DFT results

intermetallic Ta4Pd3Pt3 (Cmmm) / r2SCAN+SOC / density of electronic states g(E) within roughly 0.4 eV on either side of the Fermi level: 0.645 states/eV per atom / enthalpy of mixing ΔH_mix from the I4/mmm end members Ta2Pd3 and Ta2Pt3: -13.00 meV atom⁻¹
titanium palladium silicide TiPdSi (P-6m2) / DFT (PBEsol) / density of electronic states g(E) within roughly 0.4 eV on either side of the Fermi level: 0.608 states/eV per atom / G_Hill: 72.73 GPa / Young's modulus E in the Hill approximation: 191.8 GPa / single-crystal elastic constant C11: 312.2 GPa / single-crystal elastic constant C12: 182.0 GPa / single-crystal elastic constant C13: 106.2 GPa
BaAlAs2O8 (P-3m1) / DFT-LDA / density of electronic states g(E) within roughly 0.4 eV on either side of the Fermi level: 0.554 states/eV per atom
intermetallic Fe3Pt2Pd (P4/mmm) / DFT (r2SCAN) / density of electronic states g(E) within roughly 0.4 eV on either side of the Fermi level: 0.621 states/eV per atom / spin polarization near E_F: -57.62 % / largest local magnetic moment (spin contribution): 3.289 Bohr magnetons